Computed values

According to scalar-relativistic r²SCAN, a single gas-phase pair of neutral Cl and Ar atoms (Ar → Cl (at rest), vs. E$_{lab}$, classical scattering on the repulsive part of V(r), lowest state found) (remark: not checked against measurements) has a nuclear stopping cross section at 213 eV of 364 eV Å², a nuclear stopping cross section at 638 eV of 631 eV Å², a nuclear stopping cross section at 2127 eV of 911 eV Å² and a nuclear stopping cross section at 6381 eV of 1180 eV Å². According to DFT-r2SCAN, a scandium substitutional on hafnium neighboring a hydrogen interstitial defect (Sc$_{Hf}$–H$_{i}$) in monoclinic hafnium oxide in P2$_{1}$/c (M$_{tot}$ = 1 μ_B at q = -1, M$_{tot}$ = 0 μ_B at q = -2) (remark: one charge is never the lowest (negative U); the pair isn't bound at some charges; such values missed their lab check) has a Franck–Condon shift d$_{FC}$ in charge state -1, from the geometry of charge state -2 of 1.57 eV.